Computed values

| Crystal | System | Theory | Remark | Molecular adsorption energy (negative if bound) [eV] |
|---|---|---|---|---|
| methylated amorphous SiO2 as a model for SiOCH, with 2.8 Si–CH3 nm⁻² and 1.4 OH nm⁻² | 1,3-diisopropylimidazol-2-ylidene adsorbed, lateral cell area: 1.45 nm² | HSE06-D3(BJ)//r2SCAN+rVV10 | not checked against measurements; one patch of a glass that a learned potential made; the slab may have a lower form | -1.01 |